First-principles data

When rhombohedral LiHgPb2 (No. 166) is calculated with r²SCAN, the ρ_calc is 9.57 g/cc, the formation energy with respect to competing phases is 107 meV/atom, the cohesion energy is 2.00 eV per atom and the total DOS at the Fermi energy is 0.36 per eV per atom.

When tetragonal Fe5O8 (No. 96) is calculated with r2SCAN+U, the shear modulus μ is 56 GPa and the Young's modulus (Y) is 149 GPa.

We ran r2SCAN+rVV10 on rhombohedral MgZrSe3 (No. 148) and found that its ρ_calc is 4.88 g/cc and its cohesion energy is 4.65 eV per atom.

We ran r2SCAN+U on orthorhombic MnFeF5(110) (No. 63) and found that its surface energy γ is 0.49 J/m^2.